DFT results

formula & symmetry & case & functional & remark & isotropic ²⁷Al HFCC [MHz] & ²⁷Al dipolar hyperfine coupling b (A_∥ = a_iso + 2b) [MHz] \\
\hline
alpha-Al2O3 & R-3c & Zr–Zr complex (ZrAl–ZrAl), charge +1, spin 1/2, about D3 symmetry, nucleus: Al with 6 O at 1.81 to 2.00 Å, 2.93 Å from the atom with the most spin, mean of 6 alike & PBEsol on HSE06 geometries & the isotropic part lacks core polarization & 4.26 & 0.39 \\
wurtzite AlN & P63mc & Pt on Al's site, charge -2, spin 1/2, about C1 symmetry, nucleus: Al with 4 N at 1.82 to 1.90 Å, 3.02 Å from the atom with the most spin & PBEsol on HSE06 geometries & the isotropic part lacks core polarization & 16.5 & 1.65 \\